Computed values

rhombohedral barium metatitanate, iridium substitutional on barium (Ir_Ba) | hybrid DFT (HSE06) | nearest-neighbour distance d_NN of Ir (neighbour: O), charge +5: 1.66 angstrom | distance of the Ir atom from the lattice site, charge +5: 1.00 angstrom | nearest-neighbour distance d_NN of Ir (neighbour: O), charge +4: 1.71 angstrom | distance of the Ir atom from the lattice site, charge +4: 0.96 angstrom | nearest-neighbour distance d_NN of Ir (neighbour: O), charge +3: 1.92 angstrom | distance of the Ir atom from the lattice site, charge +3: 1.14 angstrom
tetragonal perovskite lead(II) titanate, iridium substitutional on titanium (Ir_Ti) | hybrid DFT (HSE06) | nearest-neighbour distance d_NN of Ir (neighbour: O), charge +2: 1.79 angstrom | distance of the Ir atom from the lattice site, charge +2: 0.37 angstrom | nearest-neighbour distance d_NN of Ir (neighbour: O), charge +1: 1.78 angstrom | distance of the Ir atom from the lattice site, charge +1: 0.36 angstrom | nearest-neighbour distance d_NN of Ir (neighbour: O), charge 0: 1.88 angstrom | distance of the Ir atom from the lattice site, charge 0: 0.35 angstrom
rhombohedral yttrium oxide fluoride [R-3m, No. 166], iridium substitutional on yttrium (Ir_Y) | DD-RSH-CAM | nearest-neighbour distance d_NN of Ir (neighbour: O), charge +4: 1.71 angstrom | distance of the Ir atom from the lattice site, charge +4: 0.22 angstrom | nearest-neighbour distance d_NN of Ir (neighbour: O), charge +3: 1.72 angstrom | distance of the Ir atom from the lattice site, charge +3: 0.26 angstrom | nearest-neighbour distance d_NN of Ir (neighbour: O), charge +2: 1.83 angstrom | distance of the Ir atom from the lattice site, charge +2: 0.28 angstrom